## VSi2 (space group P6222), randomly placed Si vacancies, 12.2 per 100 lattice sites, or 18% of the Si sites, begun with parallel moments, atoms at rest, averaged over directions
LDA + Kubo-Greenwood on PBEsol geometries results
remark: the host has few or slow carriers, so it may be off severalfold; the lattice partly rebuilt itself on relaxing; a cell changed shape, which a film might not allow
spin-resolved residual resistivity for spin aligned with the starting magnetization: 410 μΩ cm
single-spin-channel residual resistivity ρ_0 (spin antiparallel to the initial magnetisation): 410 μΩ cm